Calculated properties

r²SCAN predicts that Ge on Zr's site in monoclinic ZrO2 (space group P21/c) has a (+/0) defect level above the top of the valence band of 0.04 eV and a (0/2-) defect level above the top of the valence band of 3.04 eV.

HSE06 predicts that Mg-site vanadium in orthorhombic MgSO4 (space group Cmcm, orthorhombic) has a (2+/+) defect level above the top of the valence band of 0.39 eV, a (2+/+) defect level below the bottom of the conduction band of 7.40 eV, a (+/0) defect level above the top of the valence band of 3.03 eV and a (+/0) defect level below the bottom of the conduction band of 4.76 eV.